Simulation summary

Crystal, Case, Theory, Remark, Result
"O dangling bond, one Si back-bond, near the interface of SiO2 on Si0.5Ge0.5(001) held at the Si lattice parameter", "5.3 Å into the amorphous SiO2 from interface 1, total charge 0, reaction: O-H + H′2 → O-H′ + HH′", RPBE + transition-state theory with a kT/h prefactor, one path at one site in one model; the reactants have a lower arrangement; the same calculation in HSE06 missed its lab check, "order of magnitude, log10(k/s⁻¹), of the forward rate with zero-point vibrational energy correction at 125 °C -19.3; order of magnitude, log10(k/s⁻¹), of the forward rate with zero-point vibrational energy correction at 400 °C -5.9"
"unsaturated bond on a Si atom bonded to three O atoms, close to the interface of SiO2 on Si(001)", "3.1 Å into the amorphous SiO2 from interface 1, total charge 0, reaction: Si• + HCl → Si-Cl + H", HISS + transition-state theory with a kT/h prefactor, one path at one site in one model; not checked against measurements, "order of magnitude, log10(k/s⁻¹), of the forward rate with zero-point vibrational energy correction at 125 °C 6.7; order of magnitude, log10(k/s⁻¹), of the forward rate with zero-point vibrational energy correction at 400 °C 9.5; log10 of the ZPE-corrected reverse rate constant in s⁻¹ at 125 °C -0.8; log10 of the ZPE-corrected reverse rate constant in s⁻¹ at 400 °C 5.0"
O vacancy near the interface of SiO2 on polar GaN surfaces, "6.1 Å into the amorphous SiO2 from interface 1, the Ga face, (0001), of GaN against SiO2, total charge 0, reaction: Si-Si + HF → Si-F + H-Si", RPBE + transition-state theory with a kT/h prefactor, one path at one site in one model; may include a change elsewhere in the stack; not checked against measurements, "order of magnitude, log10(k/s⁻¹), of the forward rate with zero-point vibrational energy correction at 125 °C -0.2; order of magnitude, log10(k/s⁻¹), of the forward rate with zero-point vibrational energy correction at 400 °C 5.4; log10 of the ZPE-corrected reverse rate constant in s⁻¹ at 125 °C -34.9; log10 of the ZPE-corrected reverse rate constant in s⁻¹ at 400 °C -15.2"
N dangling bond (backed by two Si and one Ga) near the interface of Si3N4 on the polar faces of Al0.25Ga0.75N, "1.4 Å into the amorphous Si3N4 from interface 1, the metal face, (0001), of Al0.25Ga0.75N against Si3N4, total charge 0, reaction: N-H → bare N + H on a nearby anion", HSE06 + transition-state theory with a kT/h prefactor, one path at one site in one model; a route with other bond changes is lower; not checked against measurements, "order of magnitude, log10(k/s⁻¹), of the forward rate with zero-point vibrational energy correction at 125 °C -1.9; order of magnitude, log10(k/s⁻¹), of the forward rate with zero-point vibrational energy correction at 400 °C 4.4; log10 of the ZPE-corrected reverse rate constant in s⁻¹ at 125 °C 10.3; log10 of the ZPE-corrected reverse rate constant in s⁻¹ at 400 °C 11.6"
an O vacancy near the interface of SiO2 on Si0.75Ge0.25(110) strained to Si, "0.1 Å into the Si0.75Ge0.25 from interface 1, total charge 0, reaction: Si-Si + H2O → Si-OH + H-Si", RPBE + transition-state theory with a kT/h prefactor, one path at one site in one model; an end point may not be fully relaxed; not checked against measurements, "order of magnitude, log10(k/s⁻¹), of the forward rate with zero-point vibrational energy correction at 125 °C -3.2; order of magnitude, log10(k/s⁻¹), of the forward rate with zero-point vibrational energy correction at 400 °C 3.6; log10 of the ZPE-corrected reverse rate constant in s⁻¹ at 125 °C -8.4; log10 of the ZPE-corrected reverse rate constant in s⁻¹ at 400 °C 0.5"
an O vacancy near the interface of SiO2 on relaxed Si0.25Ge0.75(001), "0.1 Å into the Si0.25Ge0.75 from interface 1, total charge 0, reaction: Si-Si + H2 → Si-H + H-Si", HSE06 + transition-state theory with a kT/h prefactor, one path at one site in one model; may include a change elsewhere in the stack; the reactants have a lower arrangement; not checked against measurements, "order of magnitude, log10(k/s⁻¹), of the forward rate with zero-point vibrational energy correction at 125 °C -14.8; order of magnitude, log10(k/s⁻¹), of the forward rate with zero-point vibrational energy correction at 400 °C -3.2"